Compound  Space group  Case  Method  Result
TiZr₂C₂  C2/m  (101) surface  r2SCAN  workfunction 3.38 eV
Pt₆Ca₂Ge  C2/m  Nᵢ  r2SCAN  Eb of one added N atom -1.54 eV; relaxation volume of one N interstitial 10.5 Å^3; difference in total cell magnetic moment (with minus without one interstitial N atom) 0.00 μ_B